Calculated properties

When the band of the antisymmetric Hf-O stretch of O bonded to two Hf and Mo (mixed with the Hf-O stretch of O bonded to two Hf and Mo; antisymmetric Mo-O stretch of O bonded to two Hf and Mo; the lower in wavenumber of 2 such; one mode per cell) at the reacting site after the step O-H* + O-MoO2Cl* → (O)2MoO2* + HCl (earlier: MoO2Cl2 binds at O-H and loses Cl as HCl) on hydroxylated (001) surface of monoclinic HfO2 with 7.6 bridging OH groups per nm² (cell covering 1.1 square nanometres) is calculated with r2SCAN+rVV10 (remark: the product may have lower forms; less sure, as it couples to atoms that were held), the relative weight of the specified vibration in the band is 35 %.

When an O atom (bonded to 3 In and 1 Ga; 2.71 Å from the defect) at interstitial H (charge +1; as a hydroxyl; nearest metals Ga at 2.3 Å, Ga at 2.5 Å, In at 2.7 Å, In at 2.8 Å and Ga at 3.3 Å) in amorphous indium gallium oxide with an atomic In:Ga ratio of 1:1 is calculated with HSE06 on r2SCAN geometries (remark: such values missed their lab check; a learned potential made the glass; includes a lasting rearrangement of the glass), the ¹⁷O quadrupole coupling C_Q (eQV_zz/h) is 1.91 MHz.

We ran TASK on W on Ga's site with added H near the interface of amorphous Al2O3 on β-Ga2O3(-201) (2.3 Å into β-Ga2O3 from interface 1) (remark: one site in one model; the passivant doesn't stay bonded at the defect; its depth differs with its charge; not checked against measurements) and found that its (+4/+3) defect level above E_V of β-Ga2O3 is 1.81 eV, its (+3/+2) defect level above E_V of β-Ga2O3 is 2.54 eV and its (+2/0) defect level above E_V of β-Ga2O3 is 3.32 eV.

When a Si dangling bond (backed by three Si, a model of the Pb1 centre) with Al in place of the Si near the interface of Si4O5N2 on (001)-oriented Si (located in Si, interface 2 at a distance of 1.1 Å) is calculated with TASK (remark: one site in one model; shallow levels aren't counted), the ground-state charge state in the p-type limit (E_F at the Si VBM) is 2 e and the defect charge state with the Fermi level at the Si conduction band edge is 0.00 e.

We ran rev-vdW-DF2 on an adsorbed C atom on the Si-terminated TaSi2(10-12) surface precovered with 5.9 O atoms/nm² (1.53 nm² of surface per periodic cell) (remark: the surface itself rearranges) and found that its net Bader charge of the adsorbate is -2.40 e, its work function change upon adsorption, ΔΦ is 0.06 eV and its highest unscaled harmonic adsorbate frequency ω_max is 756 cm⁻¹.

We ran r2SCAN molecular dynamics on the recoil ejection of F from the surface of F-covered GaN(0001), θ = 0.75 per top Ga atom (F atom 0.50 Å below the topmost atom, with 2 F-Ga bonds to the surface, 6.17 eV recoil along the outward surface normal, 1.05 nm² cell, 0 K, single trajectory) and found that its attractive force drawing F back to the surface after 6.99 fs is 2.90 eV/Å, its attractive force drawing F back to the surface after 14.96 fs is 2.85 eV/Å, its attractive force drawing F back to the surface after 22.93 fs is 2.22 eV/Å, its attractive force drawing F back to the surface after 34.74 fs is 1.43 eV/Å and its attractive force drawing F back to the surface after 49.34 fs is 0.59 eV/Å.

We ran binary-encounter-Bethe (BEB) theory on G0W0 levels//ωB97X-D3(BJ) on gaseous ReO2F3 (name: trifluorodioxorhenium) (remark: not checked against measurements) and found that its Maxwellian EII rate coefficient at kT_e = 2 eV is 3.1e-17 m³/s, its Maxwellian EII rate coefficient at kT_e = 3 eV is 5.2e-16 m³/s, its Maxwellian EII rate coefficient at kT_e = 5 eV is 5.8e-15 m³/s and its Maxwellian EII rate coefficient at kT_e = 10 eV is 4.5e-14 m³/s.

We ran r2SCAN+rVV10 on a shorted capacitor of polar (Pca21) Hf0.5Zr0.5O2 (111) between Pt(111) electrodes (6 cation planes thick, ordered alloy, fcc Pt strained to fit the film, abrupt single-domain model, polarization counted from cubic fluorite, with 1/2 O added and 1/2 H added for each outermost cation at its top interface, polarized away from the top interface, at the interface that the polarization points away from) (remark: not checked against measurements; an electrode reconstructed) and found that its areal density of O-H bonds is 4.4 per nm², its shortest length of O-H bonds is 1.00 Å and its mean length of O-H bonds is 1.01 Å.

We ran r2SCAN on a single H atom inserted into amorphous Ta75Si25 (individual cell, highest-lying saddle on the easiest path for long-range transport, Ta at 1.84, 1.87, 1.87 Å, zero-point vibrational energy omitted) (remark: this method missed its lab check on diffusion barriers; for H in metallic glasses such barriers are mostly above the measured ones; a learned potential made the glass) and found that its overall activation barrier per atom for permeation from H2 in the gas phase is 0.09 eV and its activation energy for diffusion Q_d is 0.60 eV.

When the metal atom (of those within 4 Å) whose 1s level changes most at interstitial H (charge +1) in amorphous indium gallium oxide with an atomic In:Ga ratio of 3:1 is calculated with HSE06 ΔSCF on r2SCAN geometries (remark: not checked against measurements; a learned potential made the glass; without the cell's charged background, about 0.2 eV higher per unit of positive charge; some sites include a lasting rearrangement of the glass), the site-averaged In 3d CLS (25 In sites, site BE minus mean In BE in the defect-free film) is 0.19 eV, the In 3d CLS (min. of 25 In sites, site BE minus average In BE in the defect-free film) is -0.46 eV, the In 3d binding energy minus its mean over In atoms in the defect-free film, highest of 25 sites where the atom in question is In is 0.79 eV, the mean In 3d binding energy of the 8 sites bound to 5 O minus that of all In atoms in the defect-free film is 0.27 eV and the mean In 3d binding energy of the 15 sites bound to 6 O minus that of all In atoms in the defect-free film is 0.13 eV.

When an As vacancy near the interface of Al2O3 on cation-terminated In0.5Ga0.5As(001) (4.9 Å from interface 1 toward the In0.5Ga0.5As bulk, top cation-terminated (001) In0.5Ga0.5As/Al2O3 boundary, bonds to 2 Ga + 2 In) is calculated with HISS (remark: one site in one model; a metastable level in HSE06; not converged with the cell's size; the same calculation in HSE06 missed its lab check), the Fermi level position above the In0.5Ga0.5As VBM where the stable charge state changes between +3 and +2 is 0.20 eV.

When (111) cleavage through a layer of interstitial B in cubic Rh (space group Fm-3m, No. 225) (B coverage 4.0 atoms nm⁻² or 1 per 4 primitive 1×1 cells, no net cell charge, cleavage through a 2.19 Å interlayer gap) is calculated with r2SCAN+rVV10 on r2SCAN geometries (remark: not checked against measurements; r2SCAN probably overstates the clean faces' magnetism), the change in unrelaxed cleavage energy per B atom with respect to the pristine crystal is 0.00 eV, the maximum traction under rigid separation (estimated at the r2SCAN peak-traction opening) is 35.9 GPa and the peak traction change Δσ_max/σ_max,0 relative to the pure crystal (estimated at the r²SCAN peak opening) is -3.1 %.

We ran r2SCAN molecular dynamics on a recoiling Ga atom in GaP (space group F-43m) (bonded to 4 P, 144-atom cell at 0 K, kicked about 3° off [-1-1-1], 68° from pointing at a bonded neighbour, on a line that passes 2.1 Å from the P atom 4.0 Å ahead) and found that its max. PKA displacement (E_PKA = 6.91 eV) is 2.52 Å, its max. PKA displacement (E_PKA = 8.29 eV) is 2.93 Å, its max. PKA displacement (E_PKA = 9.09 eV) is 3.25 Å and its max. PKA displacement (E_PKA = 9.95 eV) is 4.96 Å.

We ran LDA on rock-salt MgO with 1 Al for Mg and 1 Li for Mg in 16 formula units (lowest arrangement found, stress-free, space group I4/mmm, pseudocubic axes a ≤ b ≤ c, single domain at 0 K and fixed strain) (remark: the same calculation in r2SCAN+rVV10 missed its lab check; r2SCAN+rVV10 misses the rise in permittivity seen in real (Be,Mg)O films) and found that its average static permittivity ⟨ε_s⟩ is 10.1, its static relative permittivity along the a axis is 10.1, its b-axis static dielectric constant is 10.1 and its static ε_r along c is 10.1.

We ran PBEsol ΔSCF on r2SCAN geometries on B on Al's site next to Hf on Al's site in wurtzite AlN (space group P63mc) (charge -1, atom: B with 3 N at 1.66 to 1.67 Å, 1 Al at 2.32 Å and 1 Hf at 2.35 Å, part of the defect) (remark: such values missed their lab check, which had only other elements; the ground state's spin is unsure) and found that its B 1s XPS chemical shift vs. B on the Al site (q = 0) is -2.61 eV.

We ran r2SCAN+rVV10 on a Si atom (bonded to 3 C and Cl) of intact adsorbed SiMe3Cl on bare (10-10)-oriented β-Si3N4 surface (coverage = 0.76/nm2) (remark: at best metastable, as a reacted form is lower) and found that its length of the shortest silicon–carbon bond is 1.83 Å, its longest Si-C bond distance is 1.86 Å, its bonded Si–Cl distance is 2.26 Å and its vertical position with respect to the top non-H surface atom prior to adsorption is 3.5 Å.